Simulation summary

At the LAK with a full core hole on r2SCAN geometries level, an O atom (of a hydroxyl; neighbours Ga at 1.92 Å (which has 5 O), Ga at 1.95 Å (4 O); H at 0.989 Å; 0.99 Å from the defect) at interstitial H (charge +1; as a hydroxyl; nearest metals Ga at 2.4 Å, Ga at 2.4 Å, Ga at 2.4 Å, Ga at 2.5 Å and Ga at 2.9 Å) in amorphous gallium-zinc oxide (5:1 Ga:Zn) (smeared by 1 eV, energy axis anchored to the peak position measured for ZnO) (remark: such values missed their lab check; a learned potential made the glass) shows an onset of the O K-edge absorption (where the cross-section reaches 0.25 Mb) of 534.51 eV, a centroid of the O K-edge absorption (over 528 to 548 eV) of 539.66 eV and a peak energy of the O K-edge absorption (the only peak) of 538.5 eV. At the r2SCAN with a full core hole level, an O atom (neighbours Zn at 1.88 Å (which has 4 O), Zn at 1.90 Å (4 O), Ga at 1.98 Å (5 O)) in amorphous gallium-zinc oxide (1:5 Ga:Zn) (quenched structure 6, no defects, broadening of 1 eV, energy axis shifted so the ZnO peak matches experiment) (remark: such values missed their lab check; a learned potential made the glass) shows an onset of the O K-edge absorption (where the cross-section reaches 0.25 Mb) of 531.66 eV, a centroid of the O K-edge absorption (over 528 to 548 eV) of 538.62 eV, a peak energy of the O K-edge absorption (1st of 4 peaks) of 533.8 eV, a peak energy of the O K-edge absorption (2nd of 4 peaks) of 537.5 eV, a peak energy of the O K-edge absorption (3rd of 4 peaks) of 544.7 eV and a peak energy of the O K-edge absorption (4th of 4 peaks) of 547.5 eV.